Calculated properties

KZrF5 (potassium zirconium fluoride) (Immm, #71), neutral O_i defect, 28-site supercell, all Δμ = 0 relative to the elemental phases by PBEsol (remark: doubtful) -> ΔEf 2.23 eV
HfZrAsP (P-3m1, #164), Ti_Hf defect, sublattice concentration 1/8 by r²SCAN -> near-Fermi-level density of states (DOS, window half-width ≈ 0.4 eV) 0.283 states/eV per atom
LaSbO4(001) surface (C2/c, #15), t_film = 8.2 Å by HISS -> calculated min. direct gap 4.652 eV
Sn2GeSi9 (P3m1), Al substituting for Ge, 1 in 4 by r2SCAN+SOC -> near-Fermi-level density of states (DOS, window half-width ≈ 0.4 eV) 0.086 states/eV per atom
ZrSnO4 (I-4m2), (100) surface, 4.0 Å film by HISS+SOC -> electron affinity χ 4.14 eV
MgGaAs (C2), (001) surface, 22.5 Å film by WC -> electron affinity χ 3.07 eV
V4Au2CN(10-10) surface (P-3m1, #164), t_film = 7.6 Å by HSE06 -> work function Φ 3.38 eV
NaPSe3(010) surface (C2/m, #12), t_film = 7.7 Å by r²SCAN -> γ_surf 0.20 J/m2